[HSE06 hybrid DFT] SrAu2S2 [I41/amd]: calculated minimum direct energy gap = 2.57 eV
[r2SCAN meta-GGA] RbMg(CO3)F [P-62m]: shear modulus = 31 GPa, Young's modulus (Y) = 82 GPa
[r²SCAN+rVV10] ScSbO3 [R3m], (01-12)-oriented surface: E_surf = 1.19 J/m2
[r2SCAN meta-GGA] fct FePt, (101)-oriented surface (remark: on (101), S next to Fe, H to Fe and Pt): final-state energy for H2S dissociation onto adjacent sites (r2SCAN) = -1.62 eV